Calculated properties

Compound & Case & Method & Remark & Gibbs energy ΔG of the post-reactive complex relative to the reactants at infinite separation (25 °C) [kJ mol⁻¹] \\
\hline
Zr–N bond cleavage in ZrF3-NHZr(OH)3 (a cluster model of an oxidized zirconium nitride surface) by HF2⁻ in aqueous solution & 3 further explicit waters, etchant at 1 mol/L, a path on which the metal first binds the new group & LC-ωPBE-D3(BJ)/SMD//B3LYP-D4 & this method missed its lab check; includes the metal's uptake of water; the metal may hold too few waters; forms with a further bridge, which can be much lower, were left out & -304.3 \\
the aqueous cleavage of the Ti-N bond of Ti(OH)3-NHTi(OH)3 (a cluster model of the oxidised surface of a nitride of Ti) by HF2⁻ with NH4⁺ & 3 further explicit waters, etchant at 1 mol/L, its parts already together, a path on which the metal first binds the new group & PBE0-D3(BJ)/SMD//B3LYP-D4 & this method missed its lab check; includes the metal's uptake of water; the metal may hold too few waters; forms with a further bridge, which can be much lower, were left out & -105.3 \\
B–N bond cleavage in B(OH)2-NHSiH3 (a cluster model of SiBN) by HF2⁻ in aqueous solution & 3 further explicit waters, etchant at 1 mol/L, associative path & PBE0-D3(BJ)/SMD//B3LYP-D4 & this method missed its lab check & 7.4 \\
the aqueous cleavage of the Si-O bond of Si(OH)3-OAl(OH)2(H2O) (a cluster model of a silicate of Al) by H3PO4 & 3 further explicit waters, etchant at 1 mol/L, associative path & PBE0-D3(BJ)/SMD//B3LYP-D4 & this method missed its lab check; includes the metal's uptake of water; the metal may hold too few waters; forms with a further bridge, which can be much lower, were left out & -19.7 \\
the aqueous cleavage of the Si-O bond of Si(OSiH3)2(OH)-OSiH3 (a cluster model of SiO2) by H2F3⁻ & 3 further explicit waters, etchant at 1 mol/L, associative path & ωB97M-V/SMD//B3LYP-D4 & this method missed its lab check & 20.0 \\
Si–Ge bond cleavage in Si(GeH3)(OH)2-GeH3 (a cluster model of SiGe) by NH2O⁻ in aqueous solution & 3 further explicit waters, etchant at 1 mol/L, associative path & LC-ωPBE-D3(BJ)/SMD//B3LYP-D4 & this method missed its lab check & -90.9 \\
oxidation of the In–As bond in InAs (modeled as the cluster In(OH)2(H2O)-AsH2) by H2O2 together with H3O⁺ in water & 3 further explicit waters, etchant at 1 mol/L, its parts already together, multistep oxidation & ωB97M-V/SMD//B3LYP-D4 & this method missed its lab check; includes the metal's uptake of water; the metal may hold too few waters & -345.1 \\
aqueous cleavage of the Si-N bond of Si(NH2)3-NHSiH3 (a cluster model of silicon nitride) by H2O2 (keeping its O-O bond) & 3 further explicit waters, etchant at 1 mol/L, associative path & r2SCAN-D4/SMD//B3LYP-D4 & this method missed its lab check & -49.8 \\